Nd2NiO4 in P42/ncm, #138, at a temperature of 300 K | r2SCAN+U | lattice thermal conductivity (a) 3.4 W/(m K) | lattice thermal conductivity (b) 3.4 W/(m K) | lattice thermal conductivity (c) 3.6 W/(m K)
Sc6WO12 in R-3, #148 | r2SCAN | strongest Raman line 840 cm-1 | strongest Raman line percent of area 23 | strongest Raman line efficiency 240 ×10⁻⁹ per cm per sr | total Raman efficiency 1000 ×10⁻⁹ per cm per sr | mean electronic permittivity 4.82
ZnAlPS in R3m | r2SCAN | highest mode slope 6.9 cm-1/GPa | highest mode Gruneisen parameter 1.25 | least Gruneisen parameter of modes from 50 cm-1 -0.9 | bulk modulus 83 GPa
Hg2ZnO3 in Cmc21, #36 | r2SCAN with spin–orbit coupling (remark: The undoped crystal's own electrons and holes change the coefficient by 10 μV/K or more up to 10²⁰ per cm³ at 300 K, up to 10²⁰ at 600 K and up to 10²¹ at 900 K, and the second set's often at heavier doping and lower temperature too. Those values, of which some even have their sign reversed, hang on the gap, and on giving electrons and holes the same relaxation time. r2SCAN usually makes a gap too narrow. HSE06 gives these bands a gap of 0.08 eV) | undoped Seebeck coefficient with scattering by density of states (300 K) -96 μV/K | undoped Seebeck coefficient with scattering by density of states (600 K) -139 μV/K | undoped Seebeck coefficient with scattering by density of states (900 K) -127 μV/K
LaPN2 in C2/c, #15, at a temperature of 600 K | r2SCAN | median free path (heat carriers) 11 nm | median speed (heat carriers) 2.6 km/s | median lifetime (heat carriers) 3.7 ps
Pt9Cu3B5 in P-62m, #189 | HSE06 with spin–orbit coupling | undoped conductivity over relaxation time (a, 300 K) 74 ×10¹⁸ per Ω m s | undoped conductivity over relaxation time (a, 600 K) 74 ×10¹⁸ per Ω m s | undoped conductivity over relaxation time (a, 900 K) 75 ×10¹⁸ per Ω m s | undoped conductivity over relaxation time (c, 300 K) 490 ×10¹⁸ per Ω m s | undoped conductivity over relaxation time (c, 600 K) 500 ×10¹⁸ per Ω m s | undoped conductivity over relaxation time (c, 900 K) 500 ×10¹⁸ per Ω m s
CuC2NH2Br in P-1, #2 | HSE06 | electronic permittivity 3.61 | refractive index 1.90 | birefringence 0.212 | reflectance below the gap 0.096 | electronic polarisability 10.3 Å³ per formula unit
TaFeB in P-62m, #189 | r2SCAN | thermal pressure at 300 K (a) 4.5 MPa/K | thermal pressure at 300 K (b) 4.5 MPa/K | thermal pressure at 300 K (c) 4.7 MPa/K
Ga2Se5 in C2/m, #12, holes in the valence band | r2SCAN with spin–orbit coupling | Seebeck coefficient at 300 K (doping 1e+18 per cm³) 526 μV/K | Seebeck coefficient at 300 K (doping 1e+19 per cm³) 332 μV/K | Seebeck coefficient at 300 K (doping 1e+20 per cm³) 171 μV/K | Seebeck coefficient at 300 K (doping 1e+21 per cm³) 56 μV/K
Pb2(HF2)(PF6)F2 in P-1, #2 | r2SCAN+rVV10 and r2SCAN | hole Frohlich coupling 11.7 | mean longitudinal polar phonon 41 meV
Bi2MnSnO6 in R3, at 300 K | r2SCAN+U | lattice thermal conductivity (a) 2.8 W/(m K) | lattice thermal conductivity (b) 2.8 W/(m K) | lattice thermal conductivity (c) 3.0 W/(m K)
Ca2Ir2Si in C2/c, #15 | HSE06 with spin–orbit coupling | undoped conductivity over relaxation time (best conducting, 300 K) 260 ×10¹⁸ per Ω m s | undoped conductivity over relaxation time (best conducting, 600 K) 260 ×10¹⁸ per Ω m s | undoped conductivity over relaxation time (best conducting, 900 K) 250 ×10¹⁸ per Ω m s | undoped conductivity over relaxation time (second, 300 K) 71 ×10¹⁸ per Ω m s | undoped conductivity over relaxation time (second, 600 K) 72 ×10¹⁸ per Ω m s | undoped conductivity over relaxation time (second, 900 K) 74 ×10¹⁸ per Ω m s
PdPS in Pbcn, #60 | r2SCAN+rVV10 | rms displacement at 298 K (S, a) 0.109 Å | rms displacement at 298 K (S, b) 0.073 Å | rms displacement at 298 K (S, c) 0.072 Å
AgVO(AsO4) in C2/c, #15 | r2SCAN+U (remark: has imaginary modes) | most imaginary phonon frequency -344 cm-1 | highest phonon frequency 898 cm-1
SrYRh4 in F-43m, #216 | r2SCAN | electron phonon coupling lambda 0.43 | three lowest branches share of lambda 14 % | superconducting temperature 0.48 K | superconducting temperature anisotropic 0.47 K | superconducting temperature by McMillan's formula 0.53 K | superconducting temperature by Allen and Dynes formula 0.54 K
TaVO5 in P4/n, #85, holes in the valence band | r2SCAN with spin–orbit coupling | Seebeck coefficient at 900 K (doping 1e+18 per cm³) 841 μV/K | Seebeck coefficient at 900 K (doping 1e+19 per cm³) 643 μV/K | Seebeck coefficient at 900 K (doping 1e+20 per cm³) 444 μV/K | Seebeck coefficient at 900 K (doping 1e+21 per cm³) 247 μV/K